First-principles data

Within r²SCAN+rVV10, a loss peak (mostly the O-H stretch of OH bonded to Si) in the infrared difference spectrum (after less before, reacting groups only, field normal to the surface, 20 cm-1 line width) of the step O-SiMe3* + GaMe3 → O-GaMe2* + SiMe4 (earlier: SiMe3(NMe2) binds at O-H and loses NMe2 as HNMe2) on (101)-oriented alpha-cristobalite SiO2 with 4.9 Q3 Si-OH surface sites per nm² (in-plane cell area of 1.6 nm²) (remark: such values missed their lab check in r2SCAN+rVV10; the product may have lower forms) is found to have a harmonic wavenumber of 3783 cm-1. substitutional N on an O site with added H near the amorphous Al2O3/amorphous In3GaZn2O8 interface (6.9 Å into the a-In3GaZn2O8 from interface 1) was studied in r2SCAN meta-GGA (remark: one site in one model; shallow levels aren't counted; includes a wider rearrangement of the stack; a more oxidized form may be more stable; its depth differs with its charge), where its stable charge with the Fermi level at the VBM of amorphous In3GaZn2O8 equals 6 e and its stable charge with the Fermi level at the CBM of amorphous In3GaZn2O8 equals 0.00 e. the gas-phase dissociation Ir(iPr-amd)(C2H4) → Ir(iPr-amd) + C2H4 (iPr-amd: N,N'-diisopropylacetamidinato) was studied in ωB97M-V//ωB97X-D3(BJ) (remark: not checked against measurements), where its bond dissociation energy at 0 K equals 2.54 eV. polar orthorhombic (Pca21) HfO2 with N on 3.12% of the anion sites and compensating vacancies on 1.56% of the O sites ((001) film at 0% biaxial strain, Hf32O61N2 cell, single domain, axis 1 the long one and 3 along the polarization as counted from fluorite) was studied in DFT (PBEsol) (remark: not checked against measurements), where its piezoelectric constant e33 equals -1.05 C/m², its piezoelectric constant e31 equals -1.31 C/m², its piezoelectric constant e32 equals -1.24 C/m², its piezoelectric constant e15 equals -0.17 C/m² and its piezoelectric constant e24 equals 0.65 C/m². Within BEEF-vdW on rev-vdW-DF2 geometries, an ordered monolayer of the phosphonic acid C6H7O3P (R-PO(OH)2 → RPO3H* + ½ H2, R = phenyl) on clean Ta-terminated θ-TaN(0001) (surface density 3.84 molecules per nm², 2 in each cell) (remark: not checked against measurements) is found to have a work function of the uncoated surface of 5.25 eV. the metathesis reaction GeH3Cl + BH3 → GeH4 + BH2Cl in the gas phase was studied in ωB97M-V//ωB97X-D3(BJ), where its Eckart tunneling factor at the highest transition state (100 °C) equals 1.1, its Eckart tunneling factor at the highest transition state (200 °C) equals 1, its Eckart tunneling factor at the highest transition state (300 °C) equals 1 and its Eckart tunneling factor at the highest transition state (400 °C) equals 1. Ag on Si's site in 3C-SiC (space group F-43m) (3C polytype, charge -2, spin 1/2, about C3v symmetry, nucleus: C with 3 Si at 1.80 to 1.81 Å and 1 Ag at 2.15 Å, 3.51 Å from the atom with the most spin, mean of 3 alike) was studied in DD-PBE0 on HSE06 geometries, where its isotropic ¹³C hyperfine coupling a equals 3.71 MHz, its axial ¹³C hyperfine coupling b (A∥ = a + 2b) equals 5.23 MHz and its net spin on the atom (in its Voronoi cell) equals 0.053 electrons. Within harmonic transition-state theory on optB88-vdW//rev-vdW-DF2, the reaction (Cp)* → cyclo[CCHCHCHCH]* + H* on Sc/Si-terminated ScSi(010) (axes c < a < b) (remark: the same calculation in rev-vdW-DF2 missed its lab check on barriers) is found to have a log10 of the forward rate constant in s⁻¹ (200 °C) of -3.1, a log10 of the forward rate constant in s⁻¹ (300 °C) of -0.3, a log10 of the forward rate constant in s⁻¹ (400 °C) of 1.6 and a log10 of the backward rate constant in s⁻¹ (300 °C, per site at unit coverages) of 2.3. Within PBEsol on r²SCAN geometries, Zn interstitial in a-Si2N2O (q = +1 e, Fermi level in mid-gap, arithmetic mean over the global-minimum sites of the cells) (remark: not checked against measurements; a learned potential made the glass; the guest binds to a flaw of the glass in some cells) is found to have a solution energy (against bulk Zn) of 1.99 eV and a solution energy (against a free Zn atom) of 0.40 eV. An O atom (bonded to 3 Ga; 3.49 Å from the defect) at interstitial H (charge -1; as a hydroxyl; nearest metals Ga at 2.5 Å, Ga at 2.7 Å, In at 2.7 Å, In at 2.7 Å and Zn at 2.8 Å) in amorphous mixed oxide of indium, gallium and zinc in the atomic proportions 1:4:1 was studied in r2SCAN meta-GGA (remark: such values missed their lab check; a learned potential made the glass; metals trap two of the electrons, and in HSE06 such forms are almost never as stable as charge +1; includes a lasting rearrangement of the glass), where its quadrupole coupling C_Q of ¹⁷O equals 5.90 MHz and its field-gradient asymmetry η equals 0.39. Within r²SCAN+rVV10//rev-vdW-DF2, an Al/Cu-terminated θ-CuAl2(101) slab with adsorbed NO (in-plane cell area 1.41 nm²) (remark: not checked against measurements; the surface itself rearranges; at best metastable in rev-vdW-DF2) is found to have a mean adsorption energy per adsorbate (negative if bound) (2.8 per nm²) of -3.06 eV, a mean adsorption energy per adsorbate (negative if bound) (7.1 per nm²) of -2.77 eV and a mean adsorption energy per adsorbate (negative if bound) (8.5 per nm²) of -2.38 eV. Within r²SCAN ΔSCF on r²SCAN+rVV10 geometries, a C atom (in C4H11HfN2; bonded to 2 H, N and Hf) of the adsorbed product of the step O-Hf(NMe2)3* → O-Hf(NMe2)(NMeCH2)* + HNMe2 (earlier: Hf(NMe2)4 binds at O-H and loses NMe2 as HNMe2) on hydroxylated monoclinic HfO2(-111) surface (2.3 terminal OH/nm², 2.3 bridging OH/nm²) (θ = 0.76 nm⁻²) (remark: not checked against measurements; the product may have lower forms) is found to have a core-level C 1s binding-energy shift (relative to C bonded to 3 H and N in gaseous Hf(NMe2)4, a mean over 8 such atoms) of -2.33 eV, an initial-state part of the C 1s shift (relative to C bonded to 3 H and N in gaseous Hf(NMe2)4, a mean over 8 such atoms) of -0.57 eV and a final-state (screening) part of the C 1s shift (relative to C bonded to 3 H and N in gaseous Hf(NMe2)4, a mean over 8 such atoms) of -1.76 eV. An Al atom (in CH3Al; bonded to C, and to 3 Pt of the surface) of reacted AlMe3 (split into CH3Al (on Pt) and 2 × CH3 (on Pt)) on pristine platinum (111) substrate (θ = 0.94 nm⁻²) was studied in r²SCAN ΔSCF on r²SCAN+rVV10 geometries (remark: not checked against measurements; other products may be lower), where its core-level Al 2p3/2 binding-energy shift (relative to Al bonded to 3 C in gaseous AlMe3, after adding the adsorbate-free surface's work function) equals -1.18 eV, its initial-state part of the Al 2p3/2 shift (relative to Al bonded to 3 C in gaseous AlMe3, after adding the adsorbate-free surface's work function) equals 2.05 eV and its final-state (screening) part of the Al 2p3/2 shift (relative to Al bonded to 3 C in gaseous AlMe3, after adding the adsorbate-free surface's work function) equals -3.23 eV. Within PBEsol (partly with r²SCAN force constants) + T-matrix and Boltzmann transport, the point defect B_{O} in wurtzite ZnO (defect charge +3, off-center B resembling an interstitial next to a vacancy, scattering by free carriers excluded, mean over crystal directions) (remark: the same calculation in r2SCAN missed its lab check on dopants that give free carriers; the defect's scattering is probably a little low; from a small supercell, whose images affect the defect strongly; the force constants are rough) is found to have a lattice thermal conductivity at 300 K (1e17 defects/cm³) of 46.2 W/(m K), a lattice thermal conductivity at 300 K (1e18 defects/cm³) of 44.9 W/(m K), a lattice thermal conductivity at 300 K (1e19 defects/cm³) of 36.6 W/(m K), a lattice thermal conductivity at 300 K (1e20 defects/cm³) of 18.3 W/(m K) and a lattice thermal conductivity at 300 K (1e21 defects/cm³) of 6.07 W/(m K). the reaction CoH* + H* → Co* + H2* on Co/Si-terminated CoSi2(110) was studied in r²SCAN+rVV10//rev-vdW-DF2 (remark: the same calculation in rev-vdW-DF2 missed its lab check; only an estimate, as no saddle converged), where its activation barrier from the separately adsorbed reactants equals 0.41 eV. Within rev-vdW-DF2, a bilayer of GaSe-type GaInSe2 (Se-Ga-In-Se from the bottom) on GaSe-type GaInSe2 (Se-In-Ga-Se from the bottom) in AbbA CbbC stacking (stacking listed bottom to top, anions in uppercase) (remark: not checked against measurements) is found to have a valence band maximum relative to the vacuum above of -5.845 eV and a conduction band minimum relative to the vacuum above of -4.941 eV.